Relaxed structures from a DFT study of Au on Si's site next to interstitial Cr in Si (Fd-3m)

They can include metastable forms and reference structures, such as a clean host or a free molecule. Learned potentials proposed many of the starting structures, and made any amorphous part.

A periodic cell (AuCrSi215, charge -1, net moment 4 μB), relaxed in HSE06:
217
Lattice="16.3327 0 0 0 0 16.3327 0 -16.3327 0" pbc="T T T"
Si 6.164 -15.615 0.644
Si 8.874 -1.999 0.642
Si 0.701 -15.664 0.693
Si 11.572 -15.646 0.674
Si 3.413 -12.943 0.693
Si 8.854 -12.924 0.674
Si 14.299 -12.933 0.681
Si 0.68 -10.213 0.682
Si 6.126 -10.21 0.681
Si 11.574 -10.206 0.679
Si 3.405 -7.498 0.667
Si 8.847 -7.486 0.68
Si 14.285 -7.483 0.682
Si 0.668 -4.758 0.665
Si 6.107 -4.792 0.652
Si 11.553 -4.752 0.691
Si 3.43 -2.076 0.695
Si 14.293 -2.04 0.685
Si 7.571 -0.588 1.949
Si 4.779 -14.312 2.044
Si 10.242 -14.256 2.041
Si 15.66 -14.297 2.042
Si 2.042 -11.575 2.041
Si 7.488 -11.572 2.041
Si 12.943 -11.561 2.038
Si 4.761 -8.851 2.042
Si 15.635 -8.861 2.039
Si 10.21 -8.846 2.04
Si 1.966 -6.194 2.005
Si 7.48 -6.121 2.027
Si 12.923 -6.119 2.042
Si 4.787 -3.464 2.023
Si 10.177 -3.385 2.038
Si 15.657 -3.4 2.047
Si 2.083 -0.686 2.048
Si 12.924 -0.68 2.041
Si 3.349 -4.851 3.293
Au 6.18 -1.903 3.265
Si 3.428 -15.665 3.438
Si 14.293 -15.656 3.401
Si 8.874 -15.613 3.36
Si 0.676 -12.927 3.407
Si 6.128 -12.937 3.402
Si 11.592 -12.91 3.398
Si 3.402 -10.213 3.403
Si 8.85 -10.21 3.4
Si 14.284 -10.206 3.405
Si 0.647 -7.518 3.411
Si 6.134 -7.489 3.393
Si 11.562 -7.48 3.405
Si 14.288 -4.759 3.403
Si 8.803 -4.744 3.409
Si 0.703 -2.036 3.397
Si 11.553 -2.038 3.399
Si 10.19 -6.11 4.75
Si 10.176 -0.677 4.746
Si 2.045 -14.288 4.756
Si 7.488 -14.305 4.756
Si 12.926 -14.296 4.762
Si 4.765 -11.575 4.762
Si 10.212 -11.57 4.763
Si 15.644 -11.567 4.763
Si 2.038 -8.855 4.765
Si 7.486 -8.852 4.763
Si 12.926 -8.841 4.762
Si 4.763 -6.148 4.76
Si 15.65 -6.12 4.765
Si 2.058 -3.402 4.763
Cr 4.765 -3.439 4.8
Si 7.426 -3.433 4.791
Si 12.92 -3.398 4.759
Si 4.786 -0.659 4.824
Si 15.657 -0.686 4.761
Si 11.553 -15.663 6.113
Si 0.668 -15.636 6.119
Si 3.4 -12.929 6.128
Si 8.842 -12.936 6.116
Si 14.283 -12.931 6.123
Si 0.674 -10.21 6.128
Si 6.125 -10.214 6.124
Si 11.571 -10.208 6.123
Si 3.4 -7.493 6.129
Si 8.856 -7.496 6.119
Si 14.286 -7.48 6.126
Si 0.695 -4.763 6.124
Si 11.554 -4.758 6.119
Si 8.802 -2.048 6.104
Si 14.288 -2.042 6.12
Si 6.106 -15.623 6.152
Si 6.217 -4.86 6.22
Si 3.349 -1.931 6.211
Si 4.768 -14.264 7.508
Si 10.206 -14.292 7.481
Si 15.642 -14.286 7.486
Si 2.036 -11.571 7.486
Si 7.488 -11.573 7.485
Si 12.929 -11.568 7.485
Si 4.761 -8.859 7.489
Si 10.214 -8.851 7.486
Si 15.647 -8.844 7.485
Si 2.044 -6.128 7.489
Si 12.918 -6.119 7.481
Si 4.762 -3.398 7.508
Si 10.189 -3.389 7.47
Si 15.65 -3.404 7.481
Si 7.48 -0.666 7.481
Si 12.923 -0.681 7.48
Si 7.521 -6.21 7.571
Si 1.966 -0.643 7.555
Si 8.847 -15.652 8.846
Si 14.285 -15.654 8.844
Si 0.678 -12.932 8.848
Si 11.568 -12.931 8.842
Si 8.847 -10.209 8.844
Si 14.29 -10.208 8.847
Si 0.677 -7.487 8.848
Si 11.569 -7.485 8.846
Si 14.286 -4.764 8.841
Si 6.134 -2.032 8.849
Si 11.561 -2.044 8.84
Si 3.405 -15.638 8.859
Si 6.123 -12.913 8.864
Si 3.397 -10.214 8.851
Si 6.11 -7.527 8.888
Si 3.4 -4.768 8.853
Si 8.856 -4.757 8.857
Si 0.647 -2.05 8.879
Si 2.038 -14.287 10.217
Si 7.486 -14.289 10.209
Si 12.93 -14.289 10.205
Si 4.762 -11.564 10.219
Si 10.209 -11.569 10.204
Si 15.652 -11.569 10.209
Si 7.49 -8.866 10.227
Si 2.039 -8.847 10.209
Si 12.929 -8.846 10.208
Si 4.761 -6.127 10.22
Si 10.214 -6.124 10.212
Si 15.647 -6.123 10.205
Si 2.038 -3.404 10.216
Si 7.485 -3.401 10.213
Si 12.926 -3.4 10.202
Si 4.761 -0.681 10.211
Si 10.21 -0.679 10.207
Si 15.635 -0.677 10.223
Si 0.68 -15.654 11.574
Si 6.126 -15.652 11.571
Si 11.573 -15.651 11.567
Si 3.403 -12.932 11.576
Si 8.849 -12.928 11.566
Si 14.292 -12.931 11.57
Si 0.681 -10.21 11.571
Si 6.123 -10.213 11.574
Si 11.568 -10.207 11.568
Si 3.397 -7.489 11.575
Si 8.847 -7.483 11.57
Si 14.29 -7.486 11.569
Si 0.674 -4.766 11.572
Si 6.125 -4.763 11.575
Si 11.571 -4.762 11.569
Si 3.402 -2.042 11.574
Si 8.85 -2.039 11.571
Si 14.285 -2.043 11.567
Si 4.765 -14.294 12.935
Si 10.212 -14.289 12.925
Si 15.655 -14.29 12.933
Si 2.042 -11.572 12.933
Si 7.489 -11.56 12.921
Si 12.93 -11.568 12.93
Si 4.762 -8.858 12.926
Si 10.209 -8.843 12.93
Si 15.652 -8.847 12.93
Si 2.037 -6.125 12.933
Si 7.488 -6.124 12.934
Si 12.929 -6.123 12.929
Si 4.765 -3.401 12.936
Si 10.212 -3.402 12.931
Si 15.645 -3.402 12.929
Si 2.042 -0.68 12.937
Si 7.488 -0.68 12.934
Si 12.943 -0.677 12.922
Si 3.413 -15.664 14.304
Si 14.299 -15.653 14.294
Si 8.854 -15.645 14.286
Si 0.686 -12.935 14.296
Si 6.129 -12.909 14.271
Si 11.572 -12.93 14.291
Si 3.403 -10.215 14.293
Si 8.849 -10.205 14.289
Si 14.292 -10.208 14.292
Si 0.678 -7.487 14.293
Si 6.123 -7.503 14.275
Si 11.568 -7.481 14.292
Si 3.4 -4.766 14.291
Si 8.842 -4.755 14.297
Si 14.284 -4.762 14.292
Si 0.676 -2.046 14.289
Si 6.128 -2.041 14.298
Si 11.592 -2.037 14.271
Si 7.488 -14.256 15.617
Si 10.212 -11.563 15.65
Si 2.038 -8.856 15.649
Si 4.768 -6.146 15.625
Si 15.643 -6.125 15.647
Si 10.242 -0.68 15.617
Si 2.05 -14.296 15.658
Si 12.937 -14.29 15.651
Si 4.765 -11.574 15.655
Si 15.655 -11.572 15.651
Si 7.486 -8.848 15.65
Si 12.93 -8.844 15.651
Si 10.206 -6.119 15.653
Si 2.046 -3.394 15.651
Si 7.488 -3.395 15.666
Si 12.927 -3.4 15.657
Si 4.78 -0.683 15.674
Si 15.661 -0.681 15.659

A periodic cell (AuCrSi215, net moment 3 μB), relaxed in HSE06:
217
Lattice="16.3327 0 0 0 0 16.3327 0 -16.3327 0" pbc="T T T"
Si 0.674 -15.662 0.673
Si 6.131 -15.651 0.684
Si 11.57 -15.659 0.68
Si 3.403 -12.924 0.684
Si 8.846 -12.936 0.683
Si 14.29 -12.933 0.681
Si 0.678 -10.205 0.68
Si 6.119 -10.209 0.683
Si 11.563 -10.219 0.687
Si 3.396 -7.485 0.68
Si 8.836 -7.492 0.687
Si 14.281 -7.531 0.726
Si 0.661 -4.769 0.663
Si 6.122 -4.765 0.681
Si 11.524 -4.774 0.726
Si 14.286 -2.061 0.663
Si 3.393 -2.048 0.673
Si 8.849 -2.044 0.68
Si 4.765 -14.29 2.038
Si 10.208 -14.297 2.041
Si 15.653 -14.293 2.038
Si 2.04 -11.565 2.04
Si 7.484 -11.57 2.041
Si 12.927 -11.576 2.046
Si 10.205 -8.85 2.045
Si 4.758 -8.846 2.041
Si 2.032 -6.118 2.031
Si 7.479 -6.127 2.046
Si 4.762 -3.402 2.038
Si 15.648 -3.407 2.036
Si 2.04 -0.683 2.035
Si 7.49 -0.682 2.04
Si 12.937 -0.691 2.031
Si 15.647 -8.874 2.068
Si 12.919 -6.136 2.053
Si 10.181 -3.408 2.068
Si 3.403 -15.652 3.394
Si 8.847 -15.654 3.402
Si 14.29 -15.656 3.396
Si 0.68 -12.929 3.399
Si 6.125 -12.93 3.402
Si 11.566 -12.936 3.404
Si 3.4 -10.208 3.402
Si 8.845 -10.21 3.405
Si 14.285 -10.222 3.416
Si 0.678 -7.485 3.4
Si 6.119 -7.489 3.404
Si 11.563 -7.492 3.414
Si 3.399 -4.765 3.396
Si 8.833 -4.769 3.416
Si 14.287 -4.767 3.401
Si 0.677 -2.045 3.395
Si 6.125 -2.042 3.399
Si 11.57 -2.045 3.4
Si 2.046 -14.289 4.756
Si 7.487 -14.291 4.762
Si 12.932 -14.294 4.76
Si 4.764 -11.568 4.762
Si 10.208 -11.57 4.765
Si 15.655 -11.567 4.762
Si 12.927 -8.851 4.771
Si 2.04 -8.846 4.76
Si 7.484 -8.847 4.765
Si 4.761 -6.123 4.76
Si 10.204 -6.127 4.771
Si 15.649 -6.126 4.763
Si 2.041 -3.402 4.757
Si 7.488 -3.4 4.762
Si 12.929 -3.406 4.763
Si 4.766 -0.676 4.756
Si 10.209 -0.682 4.76
Si 15.653 -0.682 4.757
Si 6.127 -15.652 6.122
Si 11.565 -15.651 6.118
Si 0.683 -15.65 6.112
Si 3.403 -12.928 6.122
Si 8.847 -12.93 6.125
Si 14.287 -12.913 6.108
Si 0.68 -10.204 6.124
Si 6.125 -10.208 6.125
Si 11.566 -10.209 6.13
Si 3.403 -7.49 6.118
Si 8.846 -7.489 6.13
Si 14.29 -7.486 6.127
Si 0.681 -4.761 6.12
Si 6.141 -4.768 6.108
Si 11.569 -4.765 6.127
Si 3.405 -2.039 6.112
Si 8.851 -2.042 6.124
Si 14.293 -2.042 6.12
Si 15.667 -14.253 7.447
Si 4.802 -3.388 7.447
Si 4.769 -14.286 7.48
Si 10.211 -14.29 7.484
Si 2.046 -11.561 7.483
Si 7.487 -11.568 7.486
Si 12.932 -11.565 7.488
Si 4.765 -8.844 7.484
Si 10.208 -8.846 7.492
Si 15.653 -8.843 7.488
Si 2.034 -6.134 7.475
Si 7.49 -6.123 7.488
Si 12.929 -6.126 7.489
Si 10.211 -3.402 7.488
Si 15.643 -3.412 7.486
Si 2.051 -0.671 7.478
Si 7.494 -0.676 7.483
Si 12.92 -0.688 7.475
Si 8.856 -15.652 8.847
Si 3.409 -15.646 8.841
Si 14.255 -15.57 8.765
Si 0.683 -12.918 8.844
Si 6.127 -12.928 8.847
Si 11.565 -12.924 8.846
Si 3.403 -10.199 8.847
Si 8.847 -10.208 8.849
Si 6.131 -7.49 8.846
Si 3.485 -4.8 8.765
Si 0.684 -2.038 8.823
Si 6.137 -2.039 8.844
Si 14.29 -10.201 8.85
Si 0.674 -7.479 8.856
Si 11.57 -7.485 8.854
Si 8.853 -4.765 8.85
Si 14.288 -4.767 8.853
Si 11.576 -2.048 8.856
Si 2.134 -3.48 10.115
Si 15.575 -0.588 10.115
Si 2.051 -14.283 10.198
Si 7.494 -14.289 10.203
Si 12.92 -14.28 10.215
Si 4.766 -11.561 10.203
Si 10.209 -11.565 10.21
Si 15.653 -11.562 10.209
Si 2.04 -8.841 10.21
Si 7.49 -8.846 10.21
Si 12.937 -8.837 10.218
Si 4.775 -6.134 10.215
Si 10.218 -6.118 10.218
Si 15.656 -6.105 10.223
Si 7.492 -3.402 10.209
Si 12.95 -3.399 10.223
Si 4.772 -0.671 10.198
Si 10.214 -0.683 10.21
Si 0.725 -4.735 11.525
Si 14.32 -1.998 11.525
Si 11.576 -15.662 11.576
Si 0.684 -15.629 11.565
Si 6.137 -15.65 11.567
Si 3.405 -12.918 11.567
Si 8.851 -12.929 11.57
Si 14.293 -12.926 11.569
Si 0.677 -10.2 11.572
Si 6.125 -10.204 11.57
Si 11.57 -10.205 11.572
Si 3.393 -7.479 11.576
Si 8.849 -7.485 11.572
Si 14.286 -7.468 11.589
Si 6.129 -4.761 11.569
Si 11.586 -4.769 11.589
Cr 0.678 -2.045 11.572
Si 3.426 -2.038 11.565
Si 8.855 -2.045 11.572
Si 4.802 -14.253 12.915
Si 10.211 -14.293 12.929
Si 15.643 -14.292 12.939
Si 2.041 -11.562 12.929
Si 7.488 -11.567 12.927
Si 12.929 -11.569 12.933
Si 10.181 -8.874 12.935
Si 4.762 -8.843 12.929
Si 15.648 -8.841 12.934
Si 2.027 -6.105 12.927
Si 7.486 -6.126 12.933
Si 4.763 -3.411 12.939
Si 10.214 -3.407 12.934
Si 7.492 -0.682 12.929
Si 12.95 -0.696 12.927
Si 12.879 -6.176 12.972
Si 2.134 -0.588 13.007
Au 15.505 -3.55 13.077
Si 8.853 -15.656 14.292
Si 14.288 -15.659 14.294
Si 3.485 -15.57 14.328
Si 0.681 -12.926 14.289
Si 6.141 -12.913 14.295
Si 11.569 -12.933 14.292
Si 3.399 -10.202 14.292
Si 8.833 -10.222 14.297
Si 14.287 -10.206 14.295
Si 0.661 -7.468 14.296
Si 6.122 -7.486 14.292
Si 11.524 -7.531 14.301
Si 3.396 -4.767 14.294
Si 8.849 -4.767 14.295
Si 11.586 -2.061 14.296
Si 0.724 -1.998 14.262
Si 6.129 -2.042 14.289
Si 14.164 -4.891 14.418
Si 2.032 -8.837 15.645
Si 2.026 -3.399 15.632
Si 10.218 -0.691 15.645
Si 15.655 -0.696 15.632
Si 2.034 -14.28 15.662
Si 7.49 -14.294 15.65
Si 12.929 -14.295 15.653
Si 4.761 -11.565 15.65
Si 10.204 -11.576 15.655
Si 15.649 -11.569 15.653
Si 7.479 -8.851 15.655
Si 12.919 -8.858 15.663
Si 15.61 -6.176 15.703
Si 4.76 -6.126 15.653
Si 10.196 -6.136 15.663
Si 7.486 -3.406 15.653
Si 12.879 -3.445 15.703
Si 4.775 -0.688 15.662

A periodic cell (AuCrSi215, charge +1, net moment 2 μB), relaxed in HSE06:
217
Lattice="16.3327 0 0 0 0 16.3327 0 -16.3327 0" pbc="T T T"
Si 6.122 -15.651 0.681
Si 0.732 -15.585 0.748
Si 11.563 -15.646 0.687
Si 3.41 -12.922 0.685
Si 8.844 -12.928 0.681
Si 14.291 -12.919 0.683
Si 0.682 -10.205 0.68
Si 6.125 -10.208 0.681
Si 11.568 -10.205 0.681
Si 3.403 -7.486 0.678
Si 8.839 -7.493 0.684
Si 14.293 -7.491 0.68
Si 0.685 -4.768 0.681
Si 6.122 -4.765 0.68
Si 11.502 -4.815 0.747
Si 3.408 -2.044 0.681
Si 8.836 -2.041 0.683
Si 14.288 -2.038 0.716
Si 4.765 -14.29 2.043
Si 10.202 -14.285 2.048
Si 2.042 -11.566 2.041
Si 7.484 -11.568 2.043
Si 12.926 -11.564 2.045
Si 4.764 -8.847 2.039
Si 10.207 -8.848 2.043
Si 15.654 -8.849 2.044
Si 2.045 -6.128 2.043
Si 7.483 -6.125 2.041
Si 4.766 -3.405 2.044
Si 15.663 -3.413 2.047
Si 7.481 -0.677 2.045
Si 15.64 -14.265 2.067
Si 12.94 -6.14 2.057
Si 10.182 -3.39 2.067
Si 2.057 -0.69 2.057
Si 12.917 -0.668 2.055
Si 8.844 -15.651 3.405
Si 3.41 -15.648 3.41
Si 14.291 -15.649 3.414
Si 0.687 -12.919 3.413
Si 6.125 -12.929 3.404
Si 11.568 -12.927 3.405
Si 3.405 -10.208 3.401
Si 8.846 -10.208 3.404
Si 14.291 -10.206 3.405
Si 0.682 -7.487 3.402
Si 6.125 -7.488 3.401
Si 11.565 -7.493 3.41
Si 3.404 -4.765 3.402
Si 8.836 -4.77 3.413
Si 14.29 -4.763 3.41
Si 0.68 -2.041 3.41
Si 6.123 -2.042 3.405
Si 11.566 -2.041 3.414
Si 2.042 -14.291 4.767
Si 7.484 -14.29 4.765
Si 12.926 -14.287 4.769
Si 4.764 -11.569 4.764
Si 10.207 -11.568 4.765
Si 15.65 -11.568 4.764
Si 2.043 -8.849 4.76
Si 7.486 -8.847 4.764
Si 12.931 -8.848 4.768
Si 4.766 -6.126 4.76
Si 10.208 -6.125 4.767
Si 15.655 -6.127 4.765
Si 2.044 -3.405 4.765
Si 7.485 -3.401 4.764
Si 12.93 -3.403 4.769
Si 4.765 -0.681 4.768
Si 10.204 -0.677 4.769
Si 15.652 -0.68 4.769
Si 0.682 -15.652 6.127
Si 6.125 -15.652 6.125
Si 11.568 -15.651 6.128
Si 3.405 -12.932 6.125
Si 8.846 -12.929 6.124
Si 14.291 -12.928 6.126
Si 0.686 -10.217 6.115
Si 6.126 -10.209 6.124
Si 11.569 -10.208 6.125
Si 3.407 -7.49 6.119
Si 8.849 -7.488 6.125
Si 14.292 -7.485 6.126
Si 0.682 -4.765 6.124
Si 6.134 -4.769 6.115
Si 11.569 -4.765 6.127
Si 3.402 -2.042 6.126
Si 8.845 -2.042 6.126
Si 14.292 -2.042 6.128
Si 4.764 -14.293 7.486
Si 10.207 -14.29 7.485
Si 15.654 -14.288 7.484
Si 2.043 -11.572 7.484
Si 7.486 -11.569 7.486
Si 12.931 -11.565 7.485
Si 15.651 -8.866 7.466
Si 4.765 -8.848 7.485
Si 10.21 -8.847 7.486
Si 2.046 -6.129 7.478
Si 7.489 -6.126 7.484
Si 12.933 -6.122 7.49
Si 4.783 -3.402 7.466
Si 10.205 -3.405 7.484
Si 15.654 -3.405 7.485
Si 2.039 -0.683 7.49
Si 7.482 -0.681 7.485
Si 12.93 -0.681 7.486
Si 3.403 -15.655 8.847
Si 14.293 -15.652 8.842
Si 8.839 -15.648 8.84
Si 0.682 -12.93 8.846
Si 6.125 -12.932 8.844
Si 11.565 -12.922 8.84
Si 3.407 -10.214 8.843
Si 8.849 -10.208 8.844
Si 14.292 -10.207 8.847
Si 0.69 -7.52 8.813
Si 6.131 -7.49 8.843
Si 11.572 -7.486 8.847
Si 3.437 -4.773 8.813
Si 8.847 -4.765 8.846
Si 14.299 -4.763 8.85
Si 0.68 -2.049 8.85
Si 6.124 -2.042 8.847
Si 11.569 -2.044 8.842
Si 2.045 -14.29 10.204
Si 7.482 -14.291 10.207
Si 12.94 -14.275 10.193
Si 4.766 -11.572 10.206
Si 10.208 -11.566 10.207
Si 15.655 -11.568 10.206
Si 2.046 -8.855 10.203
Si 7.489 -8.849 10.206
Si 12.933 -8.843 10.211
Si 15.659 -6.166 10.166
Si 4.771 -6.129 10.204
Si 10.207 -6.128 10.204
Si 2.083 -3.409 10.167
Si 7.485 -3.405 10.206
Si 12.927 -3.403 10.213
Si 4.76 -0.683 10.211
Si 10.192 -0.69 10.193
Si 15.653 -0.677 10.213
Si 0.819 -4.903 11.43
Si 11.502 -15.585 11.517
Si 0.685 -15.651 11.564
Si 6.122 -15.652 11.567
Si 3.404 -12.93 11.568
Si 8.836 -12.919 11.563
Si 14.29 -12.923 11.57
Si 0.682 -10.209 11.567
Si 6.134 -10.217 11.564
Si 11.569 -10.205 11.567
Si 3.437 -7.52 11.56
Si 8.847 -7.487 11.568
Si 14.299 -7.483 11.57
Si 6.126 -4.765 11.567
Si 11.568 -4.768 11.565
Si 3.4 -2.049 11.57
Si 8.84 -2.041 11.57
Si 14.261 -2.011 11.558
Au 15.79 -3.54 12.792
Si 4.766 -14.288 12.928
Si 10.182 -14.265 12.942
Si 15.663 -14.285 12.919
Si 2.044 -11.568 12.927
Si 7.485 -11.568 12.932
Si 12.93 -11.563 12.93
Si 4.783 -8.866 12.931
Si 10.205 -8.849 12.928
Si 15.654 -8.848 12.928
Si 2.083 -6.166 12.924
Si 7.485 -6.127 12.927
Si 12.927 -6.12 12.929
Si 4.765 -3.405 12.928
Si 10.202 -3.413 12.919
Si 2.037 -0.677 12.929
Si 7.48 -0.68 12.93
Si 12.845 -0.595 12.876
Si 3.408 -15.652 14.289
Si 8.836 -15.649 14.291
Si 14.288 -15.616 14.294
Si 0.68 -12.923 14.292
Si 6.123 -12.928 14.291
Si 11.566 -12.919 14.291
Si 3.402 -10.207 14.291
Si 8.845 -10.206 14.291
Si 14.292 -10.205 14.29
Si 0.679 -7.483 14.283
Si 6.124 -7.485 14.291
Si 11.569 -7.491 14.289
Si 3.4 -4.763 14.283
Si 8.84 -4.763 14.292
Si 14.261 -4.774 14.321
Si 0.691 -2.011 14.322
Si 6.122 -2.042 14.29
Si 11.533 -2.038 14.294
Cr 14.297 -2.047 14.285
Si 2.057 -14.275 15.642
Si 2.039 -8.843 15.65
Si 4.76 -6.122 15.649
Si 10.192 -6.14 15.642
Si 7.481 -14.287 15.656
Si 12.917 -14.278 15.665
Si 4.765 -11.565 15.652
Si 10.204 -11.564 15.656
Si 15.652 -11.563 15.653
Si 7.482 -8.848 15.652
Si 12.931 -8.846 15.652
Si 15.653 -6.12 15.655
Si 12.845 -3.457 15.737
Si 2.037 -3.403 15.656
Si 7.48 -3.403 15.652
Si 4.763 -0.681 15.652
Si 10.195 -0.668 15.665
Si 15.707 -0.595 15.738

A periodic cell (AuCrSi215, charge +1, net moment 2 μB), relaxed in HSE06:
217
Lattice="16.3327 0 0 0 0 16.3327 0 -16.3327 0" pbc="T T T"
Si 0.678 -15.652 0.685
Si 11.569 -15.655 0.68
Si 6.133 -15.648 0.687
Si 3.407 -12.923 0.687
Si 8.847 -12.932 0.683
Si 14.29 -12.931 0.681
Si 0.68 -10.207 0.68
Si 6.123 -10.208 0.683
Si 11.565 -10.214 0.684
Si 3.4 -7.486 0.68
Si 8.841 -7.49 0.684
Si 14.282 -7.52 0.714
Si 0.673 -4.763 0.677
Si 6.125 -4.765 0.681
Si 11.535 -4.773 0.714
Si 3.403 -2.044 0.685
Si 8.848 -2.042 0.68
Si 14.292 -2.05 0.677
Si 4.765 -14.29 2.042
Si 10.208 -14.294 2.041
Si 15.65 -14.289 2.043
Si 2.041 -11.565 2.042
Si 7.486 -11.569 2.041
Si 12.929 -11.572 2.043
Si 4.762 -8.847 2.041
Si 10.207 -8.848 2.043
Si 2.039 -6.122 2.037
Si 7.483 -6.127 2.043
Si 12.926 -6.129 2.049
Si 4.767 -3.405 2.043
Si 15.65 -3.405 2.042
Si 2.041 -0.681 2.041
Si 7.49 -0.681 2.042
Si 12.933 -0.683 2.037
Si 15.653 -8.867 2.061
Si 10.188 -3.402 2.061
Si 3.404 -15.651 3.399
Si 8.847 -15.652 3.402
Si 14.29 -15.653 3.4
Si 0.681 -12.928 3.401
Si 6.126 -12.929 3.403
Si 11.567 -12.932 3.402
Si 3.403 -10.208 3.402
Si 8.846 -10.209 3.403
Si 14.286 -10.218 3.412
Si 0.68 -7.486 3.401
Si 6.123 -7.489 3.402
Si 11.565 -7.49 3.408
Si 3.403 -4.766 3.4
Si 8.838 -4.769 3.412
Si 14.289 -4.766 3.403
Si 0.68 -2.043 3.399
Si 6.127 -2.042 3.401
Si 11.57 -2.042 3.401
Si 2.045 -14.288 4.758
Si 7.487 -14.29 4.762
Si 12.93 -14.292 4.76
Si 4.765 -11.568 4.762
Si 10.208 -11.569 4.763
Si 15.654 -11.569 4.763
Si 2.041 -8.848 4.759
Si 7.486 -8.847 4.763
Si 12.928 -8.849 4.767
Si 4.764 -6.126 4.76
Si 10.206 -6.127 4.767
Si 15.65 -6.127 4.762
Si 2.042 -3.403 4.758
Si 7.487 -3.401 4.763
Si 12.928 -3.405 4.762
Si 4.768 -0.677 4.758
Si 10.207 -0.681 4.759
Si 15.652 -0.68 4.758
Si 6.127 -15.651 6.122
Si 0.681 -15.65 6.113
Si 11.562 -15.648 6.117
Si 3.404 -12.928 6.122
Si 8.847 -12.929 6.123
Si 14.285 -12.919 6.114
Si 0.681 -10.207 6.122
Si 6.126 -10.209 6.123
Si 11.567 -10.208 6.126
Si 3.407 -7.493 6.117
Si 8.847 -7.489 6.126
Si 14.29 -7.487 6.125
Si 0.682 -4.763 6.118
Si 6.136 -4.77 6.114
Si 11.568 -4.765 6.125
Si 3.406 -2.042 6.113
Si 8.849 -2.042 6.122
Si 14.292 -2.041 6.118
Si 4.77 -14.285 7.48
Si 10.207 -14.29 7.484
Si 15.665 -14.266 7.46
Si 2.045 -11.564 7.482
Si 7.487 -11.568 7.484
Si 12.93 -11.566 7.486
Si 4.765 -8.848 7.484
Si 10.208 -8.847 7.488
Si 15.65 -8.849 7.483
Si 2.032 -6.14 7.47
Si 7.489 -6.126 7.486
Si 12.927 -6.129 7.484
Si 4.79 -3.39 7.46
Si 10.206 -3.405 7.483
Si 15.641 -3.414 7.48
Si 2.055 -0.668 7.473
Si 7.491 -0.677 7.482
Si 12.915 -0.691 7.47
Si 8.85 -15.651 8.846
Si 3.409 -15.646 8.84
Si 14.24 -15.585 8.78
Si 0.681 -12.919 8.844
Si 6.127 -12.928 8.846
Si 11.562 -12.923 8.843
Si 3.404 -10.205 8.846
Si 8.847 -10.208 8.846
Si 14.289 -10.205 8.847
Si 0.678 -7.491 8.846
Si 6.133 -7.493 8.843
Si 11.569 -7.486 8.85
Si 3.47 -4.815 8.78
Si 8.85 -4.766 8.847
Si 14.287 -4.768 8.846
Si 0.684 -2.039 8.811
Si 6.136 -2.042 8.844
Si 11.564 -2.044 8.847
Si 2.127 -3.457 10.122
Si 15.598 -0.596 10.123
Si 2.055 -14.278 10.195
Si 7.491 -14.288 10.204
Si 12.915 -14.276 10.217
Si 4.768 -11.564 10.204
Si 10.207 -11.565 10.208
Si 15.652 -11.564 10.207
Si 2.041 -8.846 10.208
Si 7.49 -8.848 10.208
Si 12.933 -8.843 10.21
Si 4.78 -6.14 10.218
Si 10.212 -6.122 10.21
Si 15.652 -6.12 10.204
Si 7.492 -3.403 10.207
Si 12.935 -3.404 10.204
Si 4.777 -0.668 10.195
Si 10.209 -0.681 10.208
Si 0.711 -4.775 11.538
Si 14.28 -2.011 11.538
Si 11.564 -15.652 11.571
Si 0.684 -15.617 11.565
Si 6.136 -15.65 11.568
Si 3.406 -12.919 11.568
Si 8.849 -12.928 11.569
Si 14.292 -12.923 11.568
Si 0.68 -10.205 11.57
Si 6.127 -10.207 11.569
Si 11.57 -10.207 11.569
Si 3.403 -7.491 11.571
Si 8.848 -7.486 11.569
Si 14.292 -7.483 11.576
Si 6.132 -4.763 11.568
Si 11.572 -4.763 11.576
Cr 0.675 -2.048 11.575
Si 3.439 -2.039 11.565
Si 8.85 -2.043 11.57
Si 4.79 -14.266 12.917
Si 10.206 -14.289 12.932
Si 15.642 -14.286 12.941
Si 2.042 -11.564 12.93
Si 7.487 -11.569 12.928
Si 12.928 -11.568 12.932
Si 10.189 -8.867 12.929
Si 4.767 -8.849 12.932
Si 15.65 -8.848 12.932
Si 12.889 -6.166 12.936
Si 2.045 -6.12 12.931
Si 7.487 -6.127 12.932
Si 4.77 -3.414 12.941
Si 10.207 -3.405 12.932
Si 7.492 -0.68 12.93
Si 12.935 -0.678 12.93
Si 2.127 -0.596 12.984
Au 15.514 -3.541 13.068
Si 8.85 -15.653 14.293
Si 14.287 -15.652 14.295
Si 3.47 -15.585 14.342
Si 0.682 -12.923 14.29
Si 6.136 -12.92 14.297
Si 11.568 -12.931 14.292
Si 3.403 -10.205 14.293
Si 8.838 -10.218 14.296
Si 14.289 -10.209 14.293
Si 0.673 -7.483 14.29
Si 6.125 -7.487 14.292
Si 11.535 -7.52 14.3
Si 3.404 -4.768 14.295
Si 8.846 -4.766 14.293
Si 0.711 -2.012 14.302
Si 6.132 -2.041 14.29
Si 11.572 -2.05 14.29
Si 14.152 -4.903 14.43
Si 2.039 -8.843 15.649
Si 2.045 -3.404 15.647
Si 10.212 -0.683 15.649
Si 15.652 -0.678 15.647
Si 2.032 -14.276 15.667
Si 7.489 -14.292 15.652
Si 12.927 -14.29 15.655
Si 4.764 -11.566 15.652
Si 10.206 -11.572 15.654
Si 15.65 -11.568 15.654
Si 12.926 -8.855 15.656
Si 7.483 -8.849 15.654
Si 15.646 -6.166 15.693
Si 4.765 -6.129 15.655
Si 10.2 -6.129 15.656
Si 7.487 -3.405 15.654
Si 12.889 -3.409 15.693
Si 4.78 -0.691 15.667
